compound	space group	method	atomic volume [Å^3/atom]
CsAsH	C2/m	DFT-PBEsol	27.4